DFT results

HfNiGeSi (Pm), -2.4% biaxial strain in the (001) plane / PET-OMat-S (machine-learned potential) / strain energy per atom 9.891 meV atom⁻¹ / mean in-plane stress (negative in compression) -4.409 GPa
HfMoWTiO₈ (Pmmm), -1% biaxial strain in the (100) plane / PET-OMat-S (machine-learned potential) (remark: doubtful: it relaxed to a cell whose proportions differ from the given one's by over 8%) / strain energy per atom 2.270 meV atom⁻¹ / mean in-plane stress (negative in compression) -3.058 GPa
vacancy-ordered double perovskite Cs2SnCl6 (Fm-3m), +0.8% uniaxial strain along [001] / GGA-PBEsol / strain energy per atom 0.038 meV atom⁻¹ / σ (uniaxial, tension positive) 0.098 GPa
GaAlAsSb (R3m), +0.8% biaxial strain in the (0001) plane / GGA-PBE / strain energy per atom 1.128 meV atom⁻¹ / mean in-plane stress (negative in compression) 0.888 GPa
dyscrasite (Ag₃Sb) (Pmm2), +2% uniaxial strain along [001] / optB88-vdW (remark: doubtful) / strain energy per atom 1.133 meV atom⁻¹
molybdenum disulfide, 2D slab, +1.2% biaxial strain in its plane / PET-OMat-S (machine-learned potential) / strain energy per atom 4.040 meV atom⁻¹ / avg. in-plane σ2D (tension > 0) 1.806 N/m
lithium nitrate (R3̄c), +2.25% uniaxial strain along [11-20] / GGA-PBEsol / strain energy per atom 0.953 meV atom⁻¹ / σ (uniaxial, tension positive) 1.873 GPa
Mn₂NiCdSb₂ (R3m), -3% biaxial strain in the (10-10) plane, other dimensions held / MACE-MPA-0 (machine-learned potential) / strain energy per atom 11.57 meV atom⁻¹ / mean in-plane stress (negative in compression) -2.986 GPa
MgNiFe₄O₈ (R3m), +2.25% shear strain between [11-20] and [0001] / PET-OMat-S (machine-learned potential) / strain energy per atom 0.942 meV atom⁻¹ / tangential stress 1.245 GPa
Sc2InN3 (I4/mmm), +1.5% uniaxial strain along [110], other dimensions held / MACE-MPA-0+D3(BJ) (machine-learned potential) / strain energy per atom 2.679 meV atom⁻¹ / σ (uniaxial, tension positive) 4.730 GPa
Rb2Pd3Se4 (Fddd), +1% uniaxial strain along [010] / PET-MAD-S 1.6 (machine-learned potential) / strain energy per atom 0.205 meV atom⁻¹ / σ (uniaxial, tension positive) 0.234 GPa
CoNi₂Cu₄ (Imm2), +2.25% uniaxial strain along [010], other dimensions held / EAM (force field) / strain energy per atom 3.168 meV atom⁻¹ / σ (uniaxial, tension positive) 3.738 GPa
HgZnTe₂ (R3m), +2% biaxial strain in the (11-20) plane, other dimensions held / Stillinger-Weber (force field) / strain energy per atom 8.082 meV atom⁻¹ / mean in-plane stress (negative in compression) 2.038 GPa
Cd₂SeTe (R3m), -2% biaxial strain in the (0001) plane / GGA-PBE / strain energy per atom 5.880 meV atom⁻¹ / mean in-plane stress (negative in compression) -1.457 GPa
ZrSiC₂ (R3m), +2.25% uniaxial strain along [0001], other dimensions held / r2SCAN meta-GGA / strain energy per atom 7.565 meV atom⁻¹ / σ (uniaxial, tension positive) 7.887 GPa
Mn3PtNi8 (P4/mmm), +2.4% biaxial strain in the (001) plane / PET-OMat-S (machine-learned potential) / strain energy per atom 8.375 meV atom⁻¹ / mean in-plane stress (negative in compression) 4.480 GPa